Task: estimate the PBEsol result for FeCaBaN2 [C2/m] (remark: not the ground state).
Answer: average volume per atom 18.5 Å3/atom

Task: estimate the PBEsol result for Al2Mn3B2 [Cmmm].
Answer: average volume per atom 9.8 Å3/atom

Q: What does PBEsol give for BaAuIn3 [I4mm]?
A: The average volume per atom is 27.0 Å3/atom.

Q: What does PBEsol give for Ag4ScY [P4/mmm]?
A: The average volume per atom is 19.2 Å3/atom.

Q: What does PBEsol give for Pt2FeW [P4/mmm]?
A: The average volume per atom is 14.3 Å3/atom.

Task: estimate the PET-OMat-S (machine-learned potential) result for CrMo2Nb3N6 [C2/m] (remark: not the ground state).
Answer: average volume per atom 10.4 Å3/atom

Task: estimate the rVV10 result for ZrSnBr6 [C2/m].
Answer: average volume per atom 33.2 Å3/atom

Q: What does r2SCAN give for WTi2SiC4 [P3m1]?
A: The average volume per atom is 12.3 Å3/atom.

Task: estimate the r2SCAN result for Al6Cu3Mn [P3m1].
Answer: average volume per atom 14.7 Å3/atom

Q: What does r2SCAN give for CoV2 [I4/mcm]?
A: The average volume per atom is 12.4 Å3/atom.

Q: What does PET-OMat-S (machine-learned potential) give for CoTiBa4O8 [Cmmm]?
A: The average volume per atom is 15.4 Å3/atom.

Q: What does HSE06 give for Al2B2P3As [P3m1]?
A: The average volume per atom is 16.3 Å3/atom.

Task: estimate the PBEsol result for In2Au4Sb [R-3m] (remark: doubtful: it relaxed to a cell whose proportions differ from the given one's by over 8%).
Answer: average volume per atom 21.2 Å3/atom

Task: estimate the PBEsol result for NbRbCl6 [R-3].
Answer: average volume per atom 27.4 Å3/atom

Q: What does WC give for Sr2SH2 [P-3m1]?
A: The average volume per atom is 20.4 Å3/atom.

Q: What does PBEsol give for Co2Se3 (cobalt(III) selenide) [R-3c]?
A: The average volume per atom is 15.9 Å3/atom.